Computed values

| Formula | Symmetry | Case | Method | Remark | Overall reaction energy, normalized per atom removed [eV] |
|---|---|---|---|---|---|
| SrF2 bulk | Fm-3m | etch reaction SrF2(s) + NH3(g) → SrF2(NH3)(g) | ωB97M-V//r2SCAN+rVV10 | only r2SCAN+rVV10 has a lab check's verdict | 3.78 |